Calculated properties

Compound  Space group  Case  Method  Remark  Calculated bandgap energy [eV]  expt.
manganese diboride  Cmmm, orthorhombic  -  HISS  not the ground state; doubtful: it relaxed to a cell whose proportions differ from the given one's by over 8%  0.00  MnB2 (P6/mmm): band gap 0 eV (a metal, no gap)
K2HgSiS2Se2  C2, monoclinic  -  DFT-HSE06  -  1.97  -
InB2N2P  P3m1  -  HISS  -  0.00  -
Na2Mg2SbAs  P4/nmm, tetragonal  (2+2) SL  BEEF-vdW  -  0.77  -
HgP2  Pna2_1, orthorhombic  -  DFT-PBEsol  -  1.23  -
PbSnTe2  R3m, rhombohedral  uniaxial strain ε = +1.2% along [1-100]  DFT-r2SCAN  -  0.58  -
CoP2O6  P-31m  on the lattice of CoAs2O6  DFT-HSE06  -  5.00  -
LiIn2SbTe2  I-4m2  -  DFT-HSE06  -  1.11  -
TiW2CN2  Amm2  -  DFT-HSE06  -  0.00  -
CuAlCOCl4  P-1, triclinic  uniaxial strain ε = +0.5% along [100]  DFT (LDA)  -  3.60  -
Cs3TaS2Po2  Fmm2, orthorhombic  -  DFT-HSE06  -  2.40  -
CdNiC2O6  R-3  +2% biaxial strain in the (0001) plane  sX-LDA  -  5.19  -
PoCl  C2/m, monoclinic  -  r2SCAN+rVV10  -  0.62  -
Cd2Sn2AsBiSb2  C2, monoclinic  -  DFT (LDA)  -  0.00  -
Nb3GaC2  P6_3/mmc, hexagonal  -  r2SCAN+SOC  -  0.00  -
Na3SH  Pm-3m  -  DFT-PBEsol  -  3.20  -